Calculated properties

Formula & System & Theory & Remark & Formation energy relative to 0.5 perovskite BaTiO$_3$ + 0.5 perovskite BaSnO$_3$ [meV per formula unit] \\
\hline
a (111) superlattice of perovskite BaTiO3 and BaSnO3 & 1 and 1 cation planes in turn, stress-free & DFT (PBEsol) & not checked against measurements & -34.4 \\